DFT results

crystal, symmetry, case, method, remark, result, experiment
CdHgTe2, "P-4m2, no. 115", -, DFT-r2SCAN, -, calculated bandgap energy 0.3 eV, -
Ni2CuAl, "P4/mmm, no. 123", -, DFT-r2SCAN, -, "c33 229.9 GPa; c44 145.8 GPa; Poisson's ratio (Voigt–Reuss–Hill average) 0.298; polycrystalline P-wave velocity 6.273 km s⁻¹; speed of sound (shear waves, polycrystal) 3.363 km s⁻¹; Debye temperature from elastic wave velocities 499.6 K", -
TiSnSe4, "P2221, no. 17", -, PET-MAD-S 1.6 (machine-learned potential), without LO-TO splitting, highest phonon wavenumber at q = 0 (without LO–TO splitting) 348 cm-1, -
SrCa2As2, P-3m1, on the lattice of SrCa2P2, DD-r2SCANH, -, calculated bandgap energy 2.5 eV, -
Sc2ZrN3, "Immm, no. 71", -, PET-OMAD-S (machine-learned potential), -, mean atomic volume 11 Å^3/atom, -
CaSnSe3, "Pnma, no. 62", -, MN15-L, -, calculated min. direct gap 0.804 eV, -
Ga7P2As5, "R3m, no. 160", -, r2SCAN+D3(BJ)-ATM, -, calculated bandgap energy 1.3 eV, -
L12 Pt3Ag, "Pm-3m, no. 221", -, rev-vdW-DF2, -, average DOS within approximately ±0.2 eV of the Fermi level 0.915 states/eV per atom, -
HfN2O6F2, "P-3m1, no. 164", -, r2SCAN+rVV10, -, calculated min. direct gap 3.623 eV, -
La2AgZn3, "Cm, no. 8", -, DFT-PBEsol, -, minimum optical phonon frequency ω_min at the Γ point (imaginary modes negative) 59.28 cm-1; electron-phonon mass enhancement parameter λ 0.869; mean free path of electrons at 300 K 2.145 nm, -
K2Cs2SSe, "P4mm, no. 99", -, DFT-r2SCAN, -, mean atomic volume 40 Å^3/atom, -
ZrCu2Sn2, "I4/mmm, no. 139", -, DFT (LDA), -, heat of formation -0.1 eV/atom, -
B20 NiSi, P213, -, BEEF-vdW, -, average DOS within approximately ±0.2 eV of the Fermi level 0.353 states/eV per atom, -
BaMg2Cu2, "I4/mmm, no. 139", -0.75% uniaxial strain along [001], SG4, -, mean atomic volume 23 Å^3/atom, -
BaCuSn, "P4/nmm, no. 129", -, DFT-r2SCAN, -, mass density 6.115 g/cm³; nearest-neighbor distance averaged over all atoms 2.937 angstrom; a 4.746 angstrom; unit cell dimension c 7.705 angstrom; mean bond length between the Ba site and its 10 nearest neighbours 3.539 angstrom, -
AlSiTe3, "C2/m, no. 12", +1.5% biaxial strain in the (001) plane, r2SCAN+rVV10, -, minimum optical phonon frequency ω_min at the Γ point (imaginary modes negative) 65.83 cm-1, -
Mn5Hg2S6Se, "Imm2, no. 44", -, PET-OMat-S (machine-learned potential), not the ground state, mean atomic volume 24 Å^3/atom, -
Ta2NbAu, "P4/mmm, no. 123", -, DFT-r2SCAN, -, mean atomic volume 18 Å^3/atom, -
Y4AsBiSb2, Cmmm, -3.6% biaxial strain in the (001) plane, DFT-PBEsol, -, mean atomic volume 26 Å^3/atom, -
NaBiHf2O6, "Imm2, no. 44", +2% uniaxial strain along [001], HISS+SOC, without LO-TO splitting, highest phonon wavenumber at q = 0 (without LO–TO splitting) 828 cm-1, -
Sc2Se3, "C2/m, no. 12", -, r2SCAN+rVV10, doubtful: it includes the strain energy of another functional's geometry, ΔE (vs. R-3 phase) -18.68 meV per atom, -
LaHBr2, "R3m, no. 160", -, TASK, doubtful, reciprocal of the direction-averaged inverse hole effective mass 3.102 m₀, -
CsAgOsO4, "I-4, no. 82", on the lattice of CsNaOsO4, DFT-r2SCAN, -, calculated min. direct gap 0.974 eV, -
4H-SiC, -, -1.5% biaxial strain in the (10-10) plane, DFT-HSE06, -, calculated min. direct gap 4.367 eV, "unstrained SiC (3C, F-43m): smallest direct gap 6.0 eV (298 K)"